{"formula": "CaFeSb₂", "sg": "P4/nmm, #129", "case": "at 1 gigapascals", "xc": "GGA-PBEsol", "mean density of states in a window of roughly ±0.2 eV centred on E_F [states/eV per atom]": 0.704, "largest single-site spin moment (m_max) [μB]": 1.605, "uniaxial magnetocrystalline anisotropy constant K_u (positive for easy axis) [MJ/m³]": -0.452, "orbital moment of the most magnetic element [μB]": 0.092}
{"formula": "TaAu₃", "sg": "Pmmn, #59", "case": "constrained to the ZrAu₃ lattice", "xc": "HSE", "mean density of states in a window of roughly ±0.2 eV centred on E_F [states/eV per atom]": 0.251}
{"formula": "V₃FeAl₂C₂", "sg": "P3m1, #156", "case": "+2% (0001) biaxial strain, out-of-plane dimension fixed", "xc": "SOGGA", "mean density of states in a window of roughly ±0.2 eV centred on E_F [states/eV per atom]": 0.505, "spin polarisation near the Fermi level [%]": -25.76, "largest single-site spin moment (m_max) [μB]": 1.619}
{"formula": "Mo₄CrAlN₂", "sg": "P6̄m2, #187", "xc": "GGA-PBEsol", "mean density of states in a window of roughly ±0.2 eV centred on E_F [states/eV per atom]": 0.942}
{"formula": "La5RuSe4", "sg": "I4/m", "xc": "rev-vdW-DF2", "mean density of states in a window of roughly ±0.2 eV centred on E_F [states/eV per atom]": 0.849}
{"formula": "TaRhCoPt", "sg": "Pmmm, #47", "case": "+1% strain along the [001] axis, no transverse cell relaxation", "xc": "r²SCAN-L", "mean density of states in a window of roughly ±0.2 eV centred on E_F [states/eV per atom]": 0.330, "mean Fermi velocity ⟨v_F⟩ [10⁵ m/s]": 3.888, "spin polarisation near the Fermi level [%]": -67.90, "largest single-site spin moment (m_max) [μB]": 0.935}
{"formula": "In₂Ga₃N₃Sb₂", "sg": "R3m, #160", "xc": "WC", "mean density of states in a window of roughly ±0.2 eV centred on E_F [states/eV per atom]": 0.176}
{"formula": "PtSe₂", "sg": "P6₃/mmc, #194", "xc": "HSE", "mean density of states in a window of roughly ±0.2 eV centred on E_F [states/eV per atom]": 0.405}
{"formula": "Cs₂NaVI₆", "sg": "P3̄m1, #164", "case": "+3% [11̄00]/[0001] shear strain", "xc": "MS0", "remark": "doubtful: the average over energy may be far from the value at the Fermi level itself, and can even change the other way", "mean density of states in a window of roughly ±0.2 eV centred on E_F [states/eV per atom]": 0.527}
{"formula": "tetragonal Cr₂B", "case": "at 4.5 gigapascals", "xc": "r²SCAN-L", "mean density of states in a window of roughly ±0.2 eV centred on E_F [states/eV per atom]": 0.817}
{"formula": "PtAg₃", "sg": "Pm3̄m, #221", "xc": "WC", "mean density of states in a window of roughly ±0.2 eV centred on E_F [states/eV per atom]": 0.293, "mean Fermi velocity ⟨v_F⟩ [10⁵ m/s]": 8.296}
{"formula": "ZrTiSe₄", "sg": "P2/m, #10", "xc": "rev-vdW-DF2", "mean density of states in a window of roughly ±0.2 eV centred on E_F [states/eV per atom]": 0.227}
{"formula": "Au₃Cu", "sg": "Pmmn, #59", "xc": "HSE", "mean density of states in a window of roughly ±0.2 eV centred on E_F [states/eV per atom]": 0.254}
{"formula": "TiSnS₂Se₂", "sg": "Cm, #8", "xc": "r²SCAN+D3(BJ)", "mean density of states in a window of roughly ±0.2 eV centred on E_F [states/eV per atom]": 0.195}
{"formula": "Zr₃ZnP", "sg": "Cmcm, #63", "xc": "r²SCAN", "remark": "doubtful: it relaxed to a cell whose proportions differ from the given one's by over 8%", "mean density of states in a window of roughly ±0.2 eV centred on E_F [states/eV per atom]": 0.795, "isotropic shear modulus μ (Hill approximation) [GPa]": 45.24, "VRH Young's modulus [GPa]": 119.6, "Poisson's ratio (Hill)": 0.322, "v_L (polycrystal) [km/s]": 5.317, "polycrystalline shear wave velocity [km/s]": 2.725}
{"formula": "Ti2Ta5", "sg": "R-3m", "xc": "MS0", "mean density of states in a window of roughly ±0.2 eV centred on E_F [states/eV per atom]": 1.621}
{"formula": "B11 TiAu", "xc": "r²SCAN", "mean density of states in a window of roughly ±0.2 eV centred on E_F [states/eV per atom]": 0.493, "mean Fermi velocity ⟨v_F⟩ [10⁵ m/s]": 4.222}
{"formula": "In2B2As3Sb", "sg": "Fmm2", "case": "at 1 GPa", "xc": "HSE", "mean density of states in a window of roughly ±0.2 eV centred on E_F [states/eV per atom]": 0.010}
{"formula": "Sc₄SnTe₃", "sg": "Pm3̄m, #221", "xc": "r²SCAN", "mean density of states in a window of roughly ±0.2 eV centred on E_F [states/eV per atom]": 0.501, "isotropic shear modulus μ (Hill approximation) [GPa]": 38.99, "VRH Young's modulus [GPa]": 98.14, "elastic modulus C11 [GPa]": 161.4, "elastic modulus C12 [GPa]": 20.88, "elastic modulus C44 [GPa]": 25.71}
{"formula": "Fe₂Ni", "sg": "P3̄m1, #164", "case": "-3% (112̄0) biaxial strain, out-of-plane dimension fixed", "xc": "LDA", "mean density of states in a window of roughly ±0.2 eV centred on E_F [states/eV per atom]": 1.532, "mean Fermi velocity ⟨v_F⟩ [10⁵ m/s]": 2.476, "spin polarisation near the Fermi level [%]": -5.31, "largest single-site spin moment (m_max) [μB]": 1.832}
{"formula": "V₄W", "sg": "R3̄m, #166", "case": "at 4.5 gigapascals", "xc": "WC", "mean density of states in a window of roughly ±0.2 eV centred on E_F [states/eV per atom]": 1.403}
{"formula": "NbFe2Al", "sg": "P4/mmm", "xc": "TPSS", "mean density of states in a window of roughly ±0.2 eV centred on E_F [states/eV per atom]": 0.511, "mean Fermi velocity ⟨v_F⟩ [10⁵ m/s]": 1.868}
{"formula": "Au₂CuGa", "sg": "P4/mmm, #123", "xc": "HSE", "mean density of states in a window of roughly ±0.2 eV centred on E_F [states/eV per atom]": 0.215, "mean Fermi velocity ⟨v_F⟩ [10⁵ m/s]": 13.62}
{"formula": "Nb₂VCr", "sg": "P4/mmm, #123", "xc": "AM05", "mean density of states in a window of roughly ±0.2 eV centred on E_F [states/eV per atom]": 1.375, "mean Fermi velocity ⟨v_F⟩ [10⁵ m/s]": 4.039}